{"formula": "Sc4IrCu2Al", "sg": "R-3m", "xc": "DFT-PBEsol", "remark": "without LO-TO splitting", "highest zone-center phonon frequency [cm-1]": 314}
{"formula": "YLu7C3N", "sg": "Cm", "xc": "PET-MAD-S 1.6 (machine-learned potential)", "volume [Å³/atom]": 21}
{"formula": "Mg2NiCu3", "sg": "R-3m", "case": "neutral nickel-on-copper antisite defect (NiCu), 24 atoms per supercell, pure elements as reference", "xc": "DFT (LDA)", "remark": "doubtful: it includes the strain energy of another functional's geometry", "formation energy [eV]": 0.0}
{"formula": "M-type yttrium tantalate", "case": "germanium at the tantalum position (GeTa), 1 out of 4", "xc": "optPBE-vdW", "remark": "doubtful: it includes the strain energy of another functional's geometry", "substitution energy [eV]": 6.6}